Q: What does PBE+D3 give for B substituting for C (site 5 of 7) in 21R-SiC (space group R3m) (4.76% B) (remark: doubtful)?
A: The total spin magnetic moment of the cell is 0.000 μB and the highest spin moment of any atom is 0.000 μB.

Q: What does rev-vdW-DF2 give for a 2D slab of GeBi2Te4 (space group R-3m) (thickness of 2 layers)?
A: The average nearest-neighbor distance ⟨dNN⟩ is 3.041 Å, the separation of the outermost nuclei along the surface normal is 24.88 Å and the average layer-to-layer distance is 13.85 Å.